Relaxed structures from a DFT study of C on Ge's site in Ge4SeS3 (P-1)

They can include metastable forms and reference structures, such as a clean host or a free molecule. Learned potentials proposed many of the starting structures, and made any amorphous part.

A periodic cell (CGe31S24Se8, charge +2), relaxed in DD-RSH-CAM:
64
Lattice="2.3529 -11.3034 -0.0003 -11.5463 -0.0593 -0.0006 -3.515 2.8268 -10.6645" pbc="T T T"
Ge -4.852 -4.364 -9.908
Ge -2.459 -1.595 -9.713
Ge -1.076 -7.507 -9.365
Ge -6.845 -7.411 -9.399
Ge -7.99 -1.741 -9.421
Ge -11.463 0.977 -9.316
Ge -5.707 0.968 -9.345
Ge -10.153 -4.632 -9.246
S -3.407 -7.905 -9.096
S -7.074 -4.977 -9.1
S -10.345 -2.253 -9.085
S -4.754 -2.069 -9.113
S -8.1 0.664 -9.059
S -9.188 -7.911 -9.018
S -13.895 0.676 -9.035
S -12.722 -5.017 -8.873
C -2.115 -4.27 -7.626
S -3.555 -4.925 -7.046
Se -1.78 -2.505 -7.03
S -10.94 0.516 -6.984
S -5.215 0.681 -6.962
Se -0.563 -7.773 -6.863
Se -6.242 -7.721 -6.921
S -9.735 -5.048 -6.916
Se -7.594 -2.101 -6.907
Ge -3.665 -7.473 -6.771
Ge -9.56 -7.481 -6.666
Ge -7.381 -4.629 -6.671
Ge -10.697 -1.907 -6.74
Ge -8.551 0.996 -6.68
Ge -2.834 1.001 -6.651
Ge -5.079 -1.715 -6.633
Ge -9.884 -9.578 -3.956
Ge -4.129 -9.512 -3.961
Ge -7.667 -6.794 -3.944
Ge -1.886 -6.79 -3.906
Ge -11.064 -3.893 -3.89
Ge -5.293 -3.846 -3.876
Ge -8.856 -1.146 -3.944
Ge -3.086 -1.14 -3.881
S -7.518 -9.196 -3.672
S -1.74 -9.17 -3.65
Se -10.929 -6.443 -3.731
Se -5.155 -6.374 -3.702
Se -12.116 -0.815 -3.701
Se -6.344 -0.739 -3.729
S -8.697 -3.553 -3.62
S -2.921 -3.527 -3.552
S -4.614 -9.181 -1.598
S 1.185 -9.165 -1.571
S -8.064 -6.384 -1.561
S -9.224 -0.706 -1.585
S -2.336 -6.315 -1.466
S -5.803 -3.52 -1.532
S -0.006 -3.481 -1.476
S -3.482 -0.665 -1.533
Ge -7.004 -9.584 -1.318
Ge -1.211 -9.567 -1.322
Ge -10.42 -6.821 -1.302
Ge -8.181 -3.951 -1.282
Ge -4.753 -6.79 -1.218
Ge -2.436 -3.833 -1.203
Ge -11.577 -1.096 -1.221
Ge -5.87 -1.09 -1.213

A periodic cell (CGe31S24Se8, charge +1, net moment 1 μB), relaxed in DD-RSH-CAM with forces of up to 0.13 eV/Å left:
64
Lattice="2.3529 -11.3034 -0.0003 -11.5463 -0.0593 -0.0006 -3.515 2.8268 -10.6645" pbc="T T T"
Ge -4.664 -4.497 -9.585
Ge -2.354 -1.685 -9.518
Ge -6.819 -7.43 -9.391
Ge -1.066 -7.446 -9.361
Ge -8.011 -1.76 -9.429
Ge -5.703 0.985 -9.355
Ge -10.269 -4.649 -9.266
Ge -11.453 0.97 -9.306
S -3.402 -7.889 -9.082
S -6.967 -4.991 -9.051
S -10.379 -2.255 -9.073
S -4.7 -2.121 -9.076
S -8.102 0.654 -9.056
S -9.171 -7.912 -9.022
S -12.777 -4.99 -8.997
S -13.874 0.622 -9.018
C -2.073 -4.327 -7.601
S -3.653 -4.922 -7.199
Se -1.785 -2.503 -7.036
S -10.937 0.517 -6.975
S -5.198 0.682 -6.977
Se -0.567 -7.763 -6.873
Se -6.251 -7.741 -6.907
S -9.747 -5.054 -6.946
Se -7.585 -2.119 -6.915
Ge -9.572 -7.471 -6.672
Ge -3.67 -7.424 -6.74
Ge -7.392 -4.641 -6.663
Ge -10.72 -1.92 -6.714
Ge -5.066 -1.719 -6.662
Ge -8.546 0.984 -6.673
Ge -2.824 1.011 -6.655
Ge -9.9 -9.554 -3.953
Ge -4.13 -9.505 -3.949
Ge -7.68 -6.783 -3.942
Ge -1.911 -6.743 -3.912
Ge -11.087 -3.887 -3.922
Ge -5.304 -3.846 -3.904
Ge -8.859 -1.139 -3.94
Ge -3.098 -1.115 -3.902
S -7.53 -9.186 -3.664
Se -10.939 -6.427 -3.724
Se -5.17 -6.374 -3.72
Se -12.125 -0.788 -3.727
Se -6.348 -0.732 -3.722
S -1.756 -9.141 -3.646
S -8.713 -3.538 -3.634
S -2.939 -3.501 -3.595
S -4.615 -9.172 -1.59
S 1.169 -9.155 -1.579
S -8.067 -6.355 -1.573
S -5.804 -3.515 -1.552
S -9.241 -0.698 -1.585
S -3.486 -0.661 -1.552
S -2.323 -6.312 -1.528
S -0.016 -3.485 -1.541
Ge -7.009 -9.573 -1.31
Ge -1.223 -9.546 -1.307
Ge -10.434 -6.797 -1.265
Ge -8.192 -3.93 -1.289
Ge -2.421 -3.875 -1.257
Ge -4.7 -6.763 -1.23
Ge -11.603 -1.124 -1.243
Ge -5.862 -1.092 -1.219

A periodic cell (CGe31S24Se8), relaxed in DD-RSH-CAM with forces of up to 0.20 eV/Å left:
64
Lattice="2.3529 -11.3034 -0.0003 -11.5463 -0.0593 -0.0006 -3.515 2.8268 -10.6645" pbc="T T T"
Ge -4.601 -4.521 -9.456
Ge -12.567 -7.467 -9.356
Ge -6.83 -7.424 -9.387
Ge -8.03 -1.767 -9.425
Ge -2.343 -1.716 -9.435
Ge -5.694 1.012 -9.352
Ge -10.305 -4.692 -9.294
Ge -11.459 0.969 -9.309
S -3.377 -7.874 -9.085
S -12.808 -4.968 -9.088
S -6.969 -4.991 -9.074
S -10.386 -2.28 -9.076
S -8.103 0.661 -9.06
S -9.183 -7.914 -9.022
S -4.697 -2.131 -9.024
S -13.881 0.639 -9.043
C -2.057 -4.339 -7.654
S -3.634 -4.93 -7.24
Se -1.776 -2.537 -7.068
S -9.754 -5.061 -6.965
S -10.953 0.509 -6.977
S -5.206 0.69 -6.979
Se -0.545 -7.754 -6.878
Se -6.25 -7.731 -6.912
Se -7.592 -2.113 -6.917
Ge -9.559 -7.463 -6.659
Ge -3.654 -7.401 -6.736
Ge -7.394 -4.647 -6.705
Ge -10.738 -1.945 -6.713
Ge -5.066 -1.714 -6.651
Ge -8.567 0.99 -6.689
Ge -2.825 1.007 -6.692
Ge -9.922 -9.553 -3.961
Ge -4.135 -9.496 -3.951
Ge -7.686 -6.764 -3.959
Ge -1.892 -6.741 -3.924
Ge -11.089 -3.917 -3.928
Ge -5.321 -3.841 -3.905
Ge -8.879 -1.132 -3.944
Ge -3.118 -1.102 -3.905
S -7.549 -9.169 -3.679
Se -10.927 -6.443 -3.656
Se -5.169 -6.369 -3.733
Se -12.14 -0.791 -3.748
Se -6.359 -0.73 -3.725
S -1.762 -9.142 -3.636
S -8.721 -3.527 -3.632
S -2.958 -3.488 -3.615
S -4.623 -9.161 -1.595
S 1.183 -9.195 -1.584
S -8.032 -6.351 -1.587
S -2.335 -6.295 -1.565
S -5.811 -3.505 -1.552
S -0.03 -3.486 -1.569
S -9.26 -0.692 -1.586
S -3.488 -0.664 -1.549
Ge -7.019 -9.569 -1.33
Ge -1.212 -9.54 -1.287
Ge -8.199 -3.94 -1.286
Ge -2.429 -3.877 -1.279
Ge -11.63 -1.129 -1.256
Ge -4.699 -6.743 -1.235
Ge -5.862 -1.088 -1.222
Ge -10.391 -6.839 -1.138

A periodic cell (CGe31S24Se8, charge -1, net moment 1 μB), relaxed in DD-RSH-CAM with forces of up to 0.16 eV/Å left:
64
Lattice="2.3529 -11.3034 -0.0003 -11.5463 -0.0593 -0.0006 -3.515 2.8268 -10.6645" pbc="T T T"
Ge -12.605 -7.504 -9.579
Ge -4.631 -4.459 -9.497
Ge -6.777 -7.369 -9.392
Ge -2.218 -1.783 -9.375
Ge -8.059 -1.737 -9.389
Ge -11.42 1.022 -9.427
Ge -5.62 0.967 -9.375
S -9.152 -7.85 -9.157
Ge -10.419 -4.652 -9.159
S -4.681 -2.065 -9.216
S -13.813 0.598 -9.173
S -3.325 -7.992 -9.084
S -6.994 -4.918 -9.119
S -8.054 0.685 -9.091
S -10.438 -2.253 -9.033
S -1.508 -5.155 -8.815
C -2.532 -5.546 -7.468
S -4.011 -4.733 -7.205
Se -0.385 -7.916 -7.131
S -10.957 0.683 -7.075
S -5.052 0.587 -7.036
Se -6.365 -7.695 -6.939
S -9.662 -5.079 -6.937
Se -7.534 -2.08 -6.938
Se -1.818 -2.111 -6.931
Ge -9.275 -7.506 -6.769
Ge -4.956 -1.796 -6.812
Ge -2.64 0.835 -6.788
Ge -2.843 -7.351 -6.692
Ge -7.323 -4.596 -6.738
Ge -10.938 -1.72 -6.68
Ge -8.59 1.117 -6.737
Ge -4.136 -9.486 -4.052
Ge -9.922 -9.521 -3.98
Ge -7.674 -6.767 -3.986
Ge -1.921 -6.733 -3.958
Ge -11.096 -3.871 -4.014
Ge -5.309 -3.839 -3.976
Ge -8.848 -1.112 -4.001
Ge -3.066 -1.109 -4.033
Se -10.962 -6.42 -3.784
Se -12.105 -0.747 -3.753
Se -6.339 -0.713 -3.756
S -7.547 -9.162 -3.7
S -1.761 -9.114 -3.717
Se -5.178 -6.368 -3.734
S -8.724 -3.513 -3.672
S -2.942 -3.489 -3.661
S -4.592 -9.167 -1.668
S -3.469 -0.641 -1.662
S 1.15 -9.118 -1.608
S -8.101 -6.335 -1.621
S -2.359 -6.293 -1.615
S -5.808 -3.505 -1.616
S -0.02 -3.508 -1.644
S -9.241 -0.679 -1.621
Ge -1.251 -9.527 -1.352
Ge -6.985 -9.561 -1.342
Ge -4.719 -6.769 -1.253
Ge -10.482 -6.748 -1.296
Ge -8.196 -3.913 -1.318
Ge -2.417 -3.861 -1.305
Ge -11.6 -1.156 -1.257
Ge -5.827 -1.074 -1.265

A periodic cell (CGe31S24Se8, charge -2), relaxed in DD-RSH-CAM with forces of up to 0.19 eV/Å left:
64
Lattice="2.3529 -11.3034 -0.0003 -11.5463 -0.0593 -0.0006 -3.515 2.8268 -10.6645" pbc="T T T"
Ge -1.136 -7.392 -9.648
Ge -6.786 -7.385 -9.402
Ge -4.611 -4.519 -9.443
Ge -8.061 -1.765 -9.377
Ge -2.22 -1.807 -9.364
Ge -11.428 1.022 -9.439
Ge -5.618 0.997 -9.41
S -9.164 -7.853 -9.177
Ge -10.487 -4.666 -9.168
S -4.671 -2.09 -9.219
S -13.814 0.583 -9.187
S -3.361 -7.977 -9.149
S -6.998 -4.94 -9.148
S -8.054 0.666 -9.109
S -10.434 -2.241 -9.037
S -1.5 -5.15 -8.744
C -2.477 -5.475 -7.365
Se -0.406 -7.903 -7.204
S -3.987 -4.647 -7.18
S -5.07 0.613 -7.068
S -10.954 0.683 -7.089
S -9.643 -5.098 -6.964
Se -6.369 -7.683 -6.948
Se -7.507 -2.102 -6.936
Se -1.804 -2.102 -6.921
Ge -9.308 -7.513 -6.785
Ge -7.298 -4.633 -6.773
Ge -4.922 -1.791 -6.815
Ge -2.677 0.874 -6.807
Ge -8.591 1.131 -6.766
Ge -10.933 -1.716 -6.689
Ge -2.815 -7.222 -6.648
Ge -4.13 -9.47 -4.059
Ge -9.931 -9.524 -3.967
Ge -7.684 -6.759 -3.979
Ge -11.089 -3.89 -4.019
Ge -5.291 -3.866 -3.986
Ge -8.851 -1.107 -4.001
Ge -3.055 -1.131 -4.046
Ge -1.916 -6.708 -3.95
Se -10.93 -6.441 -3.801
Se -6.341 -0.708 -3.762
S -7.56 -9.155 -3.682
S -1.763 -9.101 -3.712
Se -5.18 -6.385 -3.696
S -8.721 -3.509 -3.676
S -2.929 -3.508 -3.651
Se -12.098 -0.758 -3.742
S -4.587 -9.178 -1.672
S -3.47 -0.652 -1.676
S 1.134 -9.113 -1.596
S -8.113 -6.335 -1.613
S -2.351 -6.322 -1.585
S -5.81 -3.505 -1.626
S -0.008 -3.542 -1.647
S -9.233 -0.69 -1.615
Ge -6.982 -9.564 -1.313
Ge -1.268 -9.529 -1.332
Ge 1.033 -6.676 -1.296
Ge -8.196 -3.914 -1.32
Ge -2.404 -3.895 -1.282
Ge -5.821 -1.078 -1.276
Ge -4.708 -6.787 -1.184
Ge -11.592 -1.172 -1.236

A periodic cell (CGe31S24Se8, charge +1, net moment 1 μB), relaxed in DD-RSH-CAM:
64
Lattice="2.3529 -11.3034 -0.0003 -11.5463 -0.0593 -0.0006 -3.515 2.8268 -10.6645" pbc="T T T"
Ge -4.632 -4.523 -9.521
Ge -2.343 -1.69 -9.502
Ge -6.831 -7.433 -9.389
Ge -1.084 -7.447 -9.366
Ge -8.019 -1.757 -9.439
Ge -5.704 0.99 -9.362
Ge -10.278 -4.649 -9.277
Ge -11.45 0.968 -9.316
S -3.419 -7.887 -9.086
S -10.384 -2.257 -9.079
S -4.686 -2.141 -9.065
S -8.1 0.659 -9.059
S -9.186 -7.914 -9.021
S -12.785 -4.985 -8.996
S -6.947 -4.995 -9.034
S -13.868 0.621 -9.015
C -2.064 -4.329 -7.59
S -3.64 -4.926 -7.171
S -9.755 -5.047 -6.956
Se -1.78 -2.512 -7.022
S -10.943 0.516 -6.981
S -5.212 0.672 -6.984
Se -6.244 -7.753 -6.914
Se -0.56 -7.761 -6.883
Se -7.581 -2.118 -6.924
Ge -9.572 -7.463 -6.669
Ge -3.662 -7.451 -6.735
Ge -7.398 -4.64 -6.654
Ge -10.709 -1.918 -6.718
Ge -5.067 -1.723 -6.654
Ge -8.552 0.973 -6.677
Ge -2.837 1.01 -6.659
Ge -9.91 -9.55 -3.96
Ge -4.143 -9.496 -3.959
Ge -7.677 -6.781 -3.944
Ge -1.909 -6.748 -3.92
Ge -11.083 -3.884 -3.932
Ge -5.313 -3.83 -3.911
Ge -8.857 -1.133 -3.94
Ge -3.103 -1.112 -3.902
S -7.539 -9.187 -3.669
S -1.766 -9.151 -3.654
Se -10.937 -6.42 -3.737
Se -5.163 -6.356 -3.731
Se -12.127 -0.787 -3.734
Se -6.343 -0.722 -3.728
S -8.711 -3.535 -3.639
S -2.945 -3.5 -3.61
S -4.61 -9.17 -1.597
S 1.173 -9.152 -1.584
S -8.078 -6.358 -1.578
S -2.327 -6.3 -1.553
S -5.812 -3.521 -1.557
S -0.024 -3.489 -1.556
S -9.249 -0.695 -1.589
S -3.488 -0.648 -1.557
Ge -7.006 -9.568 -1.32
Ge -1.224 -9.528 -1.31
Ge -10.451 -6.791 -1.269
Ge -8.201 -3.931 -1.291
Ge -2.429 -3.871 -1.269
Ge -11.612 -1.13 -1.252
Ge -4.697 -6.758 -1.244
Ge -5.863 -1.097 -1.223
